Computed values

At the harmonic transition-state theory on optB88-vdW//rev-vdW-DF2 level, the reaction Ti(N(CH3)2)3(Cp)* → Ti(CH3NCH2)(N(CH3)2)2(Cp)* + H* on Si-terminated C49-TiSi2(021) (axes a < c < b) (remark: the same calculation in rev-vdW-DF2 missed its lab check on barriers) shows a log10 of the forward rate constant in s⁻¹ (200 °C) of 6.7, a log10 of the forward rate constant in s⁻¹ (300 °C) of 8.1, a log10 of the forward rate constant in s⁻¹ (400 °C) of 9.1, a log10 of the backward rate constant in s⁻¹ (300 °C, per site at unit coverages) of 5.8 and a log10 of the reaction probability per collision from the gas (300 °C) of -1.6.
At the harmonic transition-state theory on r2SCAN+rVV10//rev-vdW-DF2 level, the reaction cyclo[C(CH2)CHCHCHCH]* + O* → cyclo[C(CH)CHCHCHCH]* + OH* on Rh(100) (remark: the same calculation in rev-vdW-DF2 missed its lab check on barriers) shows a log10 of the forward rate constant in s⁻¹ (200 °C, per site at unit coverages) of -1.7, a log10 of the forward rate constant in s⁻¹ (300 °C, per site at unit coverages) of 0.8, a log10 of the forward rate constant in s⁻¹ (400 °C, per site at unit coverages) of 2.6 and a log10 of the backward rate constant in s⁻¹ (300 °C, per site at unit coverages) of 3.1.
At the harmonic transition-state theory on optB88-vdW//rev-vdW-DF2 level, the reaction Co(tmeda)Cl2* → CoCl2* + tmeda* on Si-terminated CoSi2(111) precovered with 8.1 H per nm² (1.49 nm² cell, tmeda: tetramethylethylenediamine) (remark: the same calculation in rev-vdW-DF2 missed its lab check on clean surfaces' barriers; an adsorbed state may be short-lived; it may split as it lands; the layer has a lower arrangement that the search missed; may be too fast, as any rise to the separated fragments isn't counted) shows a log10 of the forward rate constant in s⁻¹ (200 °C) of 6.4, a log10 of the forward rate constant in s⁻¹ (300 °C) of 7.6 and a log10 of the forward rate constant in s⁻¹ (400 °C) of 8.5.
At the harmonic transition-state theory on RPBE//rev-vdW-DF2 level, the reaction Mo((CH3)3CN)2(N(CH3)2)2* → Mo((CH3)3CN)2(N(CH3)2)* + N(CH3)2* on Si-terminated tetragonal MoSi2(112) precovered with 4.8 Cl per nm² (in-plane cell area 1.65 nm²) (remark: the surface itself rearranges; the layer rearranges into a higher form than its reference, and a lower one may exist; may be too fast, as any rise to the separated fragments isn't counted; the reactant is unbound in this method, so this means little) shows a log10 of the forward rate constant in s⁻¹ (200 °C) of -4.2, a log10 of the forward rate constant in s⁻¹ (300 °C) of -1.3 and a log10 of the forward rate constant in s⁻¹ (400 °C) of 0.8.
According to harmonic transition-state theory on RPBE//rev-vdW-DF2, the elementary reaction WOF4* → WOF3* + F* on Si-terminated WSi2(112) (tetragonal phase) at a preadsorbed Si coverage of 14.5 nm⁻² (in-plane cell area 1.24 nm²) (remark: an adsorbed state may be short-lived; the search may have missed a lower arrangement of the layer; may be too fast, as any rise to the separated fragments isn't counted) has a log10 of the forward rate constant in s⁻¹ (200 °C) of 7.0, a log10 of the forward rate constant in s⁻¹ (300 °C) of 8.0 and a log10 of the forward rate constant in s⁻¹ (400 °C) of 8.6.
At the harmonic transition-state theory on RPBE//rev-vdW-DF2 level, dissociation of adsorbed CH3CH2CH2 into CH3CH2CH* and H* on Al-terminated Ni2Al3(10-11) shows a log10 of the forward rate constant in s⁻¹ (200 °C) of -1.4, a log10 of the forward rate constant in s⁻¹ (300 °C) of 1.1, a log10 of the forward rate constant in s⁻¹ (400 °C) of 2.8 and a log10 of the backward rate constant in s⁻¹ (300 °C, per site at unit coverages) of 0.7.
According to harmonic transition-state theory on rev-vdW-DF2, the reaction Rh(Cp)* → Rh(cyclo[CCHCHCHCH])* + H* on Si-terminated MnP-type RhSi(011) (axes b < a < c) precovered with 15.2 Si per nm² (in-plane cell area 1.58 nm²) (remark: this method missed its lab check on clean surfaces' barriers; the surface itself rearranges) has a log10 of the forward rate constant in s⁻¹ (200 °C) of -0.4, a log10 of the forward rate constant in s⁻¹ (300 °C) of 1.8 and a log10 of the forward rate constant in s⁻¹ (400 °C) of 3.4.
According to harmonic transition-state theory on RPBE//rev-vdW-DF2, the reaction TiCpCl3* → Ti(cyclo[CCHCHCHCH])Cl3* + H* on Al-terminated Al3Ti(110) precovered with 8.6 Cl per nm² (in-plane cell area 1.4 nm²) (remark: the surface itself rearranges; an adsorbed state may be short-lived; the layer rearranges into a higher form than its reference, and a lower one may exist; may include a further rebuilding of the surface; the layer is metastable; may be too fast, as any rise to the separated fragments isn't counted; the reactant is unbound in this method, so this means little) has a log10 of the forward rate constant in s⁻¹ (200 °C) of -18.8, a log10 of the forward rate constant in s⁻¹ (300 °C) of -13.4 and a log10 of the forward rate constant in s⁻¹ (400 °C) of -9.6.